Computed values

* Cr5B3 (I4/mcm), -1.5% biaxial strain in the (001) plane: DFT-PBEsol D(E) averaged from about 0.4 eV below to about 0.4 eV above EF 0.789 states/eV per atom, E_strain 8.015 meV atom⁻¹, ⟨σ∥⟩ (tension positive) -9.590 GPa
* In4SeS (P-3m1): rVV10 D(E) averaged from about 0.4 eV below to about 0.4 eV above EF 0.307 states/eV per atom
* CuInSbS4 (Imma): DFT-HSE06 D(E) averaged from about 0.4 eV below to about 0.4 eV above EF 0.242 states/eV per atom
* Ti2Mo8AlNi (P-1): DFT-r2SCAN D(E) averaged from about 0.4 eV below to about 0.4 eV above EF 0.919 states/eV per atom